- Ti2CN (I4_1/amd, tetragonal), diffusion of interstitial Nb, atomically ordered alloy: r²SCAN niobium Bader net charge in the minimum-energy state 1.89 e, magnetic moment of Nb in the lowest-energy state 0 μB, relaxation volume Ω_rel of the lowest-energy state 25.0 Å3, nearest niobium-carbon separation in the lowest-energy state 2.13 Å, nearest niobium-nitrogen separation in the lowest-energy state 2.16 Å
- Nb_Ti in a-Ti42Si8N50, arithmetic mean over sites: r²SCAN (remark: a learned potential made the glass) Bader charge on the Nb atom 1.70 e, volume enclosed by the zero-flux surfaces around Nb 12.6 Å3, Nb magnetic moment 0 μB, distance between Nb and the closest atom 2.06 Å
- Nb_i in amorphous MoN, inserted into the largest voids, then relaxed, average over sites: r²SCAN (remark: a learned potential made the glass) Bader effective charge of Nb at the easiest hop's saddle, positive for electron loss 1.82 e, volume of the Bader basin of Nb at the easiest hop's saddle 11.7 Å3, Nb magmom at the transition state of the easiest hop 0 μB, closest-atom distance from Nb at the transition state of the lowest-barrier diffusion hop 2.00 Å
- non-crystalline SiO2 carrying 4.1 OH per nm² of surface, Nb atom (in F3Nb; bonded to 3 F, and to 3 O of the surface) of the adsorbed product of the step O-H* + O-NbF4* → (O)2NbF3* + HF (earlier: NbF5 monomer binds at O-H and loses F as HF), 0.69 nm⁻² coverage: r2SCAN on r2SCAN+rVV10 geometries (remark: one small patch, and a learned potential made the glass; the surface is metastable, as it has a lower form; the product may have lower forms; less sure, as electrons probably drifted into a level that the hole pulls down) Q_Bader of Nb (final state, incl. core-hole charge) 2.88 e, number of electrons gained by the adsorbate on core-hole formation from Bader analysis, which overestimates the charge transfer 0.69
- RuSi (ruthenium monosilicide) (Pm-3m, cubic), Nb dopant on a Ru site (Nb_Ru): r²SCAN Bader charge on Nb 0.64 e, local magnetic moment on Nb 0 μB, relaxation volume 5.2 Å3, shortest Nb-Si interatomic distance 2.55 Å, shortest Nb-Ru interatomic distance 3.00 Å
- NiAl (nickel monoaluminide) (Pm-3m, cubic), vacancy-mediated migration of Nb, substitutional on the Al site, paired with V_Al: r²SCAN q_Bader(Nb) at the transition state 1.14 e, transition-state niobium magnetic moment 0 μB, saddle-point relaxation volume 6.4 Å3, minimum Nb-Ni distance at the transition state 2.47 Å, minimum Nb-Al distance at the transition state 2.84 Å